{"compound": "orthorhombic ZnMg2Se2S", "space_group": "Cmc21, orthorhombic", "system": "N dopant on a S site (N_S)", "method": "r2SCAN with HSE06 band edges", "remark": "further charges may be stable", "number of unpaired electrons in the 0 charge state": 1, "number of unpaired electrons in the -1 charge state": 0.00}
{"compound": "tetragonal Ba2OTe", "space_group": "P4/nmm, tetragonal", "system": "F dopant on a Te site (F_Te)", "method": "r2SCAN+rVV10 with HSE06 band edges", "number of unpaired electrons in the +1 charge state": 0.00, "number of unpaired electrons in the 0 charge state": 1}